Calculated properties

W3MoSi8 (P2/m) was studied in LDA, where its E_f equals -0.5 eV atom⁻¹.